Simulation summary

At the HSE06+D3 level, a 2D slab of LaH₂Cl (R3̄m, no. 166) (3 layers thick) shows an ionization energy of 6.59 eV.
According to MS0, a 2D slab of MnGeCl₄ (C2/m, no. 12) (1-layer-thick film) has an ionization energy of 6.85 eV.
At the r2SCAN meta-GGA level, the KAuCl₂ (112̄0) surface (P6₃/mmc, no. 194) (9.9 Å thick layer) shows an ionization energy of 6.21 eV.
At the HSE06 hybrid DFT level, the (11-20) surface of In4P3As (R3m) (8.4 Å film) shows an ionization energy of 5.56 eV.
According to r2SCAN meta-GGA, the (001) surface of RuSeTe (P213) (6.2 Å film) has an ionization energy of 4.96 eV.
According to HSE06 hybrid DFT, the AgIn₂AsSe₂ (100) surface (I4̄m2, no. 119) (8.5 Å thick layer) has an ionization energy of 5.03 eV.
At the r2SCAN meta-GGA level, a 2D slab of Si₂Se (Cmcm, no. 63) (2 layers thick) shows an ionization energy of 4.80 eV.
At the HSE06+D3 level, a sheet of GeSSe (P21/c) (1 layer) shows an ionization energy of 6.71 eV.
According to BEEF-vdW, the (110) surface plane of strontium tungsten oxide (SrWO₄) (Cmc2₁, no. 36) (3.7 Å thick layer) has an ionization energy of 6.75 eV.
According to mTASK, the trigonal Na₃InCl₆ (0001) surface (12.4 Å thick layer) has an ionization energy of 8.96 eV.
According to DFT (PBEsol), the (100) surface of MgHg4Se5 (I-4m2) (4.3 Å film) has an ionization energy of 5.48 eV.
According to HLE16, the MgHg₂ZnTe₄ (112̄0) surface (R3m, no. 160) (4.5 Å thick layer) has an ionization energy of 6.72 eV.